Simulation summary

gaseous MgH(NiPr2)⁻ (doublet, anion of: (diisopropylamido)hydridomagnesium) was studied in ωB97X-D3(BJ) (remark: the ion is at best metastable), where its charge on the Mg atom from Hirshfeld population analysis (HPA) equals -0.05 e, its Hirshfeld partial charge on the terminal hydrogen bound to the central magnesium equals -0.31 e, its net Hirshfeld charge on the diisopropylamido (NiPr₂) ligand equals -0.64 e, its integrated spin density on the Mg atom (Hirshfeld partitioning) equals 0.79, its integrated spin density on the monoatomic H ligand of the central Mg (Hirshfeld partitioning) equals 0.06 and its diisopropylamido-ligand Hirshfeld spin equals 0.15.